Simulation summary

DFT-PBEsol gives a Pt atom occupying a Mn lattice site (PtMn) in MnAl (Pm-3m, cubic) (dopant: Pt, 6.25%) a near-Fermi-level density of states (DOS, window half-width ≈ 0.4 eV) of 0.936 states/eV per atom, a spin polarisation near the Fermi level of -74.33 %, a net spin magnetization integrated over the cell of 26.57 Bohr magnetons and a maximum atom-resolved spin moment of 1.935 Bohr magnetons.
hybrid DFT (HSE06) predicts that a thin film exposing the (010) face of Bi<sub>2</sub>InSbTe<sub>6</sub> (film thickness ~10 Å, plane indexed on the ordered lattice) has a computed band gap E<sub>g</sub> of 0.00 eV.